LDA run on indium gallium zinc oxide (R3m, rhombohedral), (11-20) face, 6.6 Å slab (remark: doubtful: it includes the strain energy of another functional's geometry) finished: surface energy γ = 1.41 J/m2
SevenNet-l3i5 (machine-learned potential) run on CrSi2 (I4/mmm), (110) surface, 10.8 Å film finished: surface energy γ = 1.64 J/m2
r2SCAN+rVV10 run on Mo3WSi8 (Immm, orthorhombic), (010) face, 3.9 Å slab (remark: doubtful: it includes the strain energy of another functional's geometry) finished: surface energy γ = 2.75 J/m2
SevenNet-0 (machine-learned potential) run on MgGeO2 (Pnma, orthorhombic), (001) face, 5.0 Å slab finished: surface energy γ = 0.27 J/m2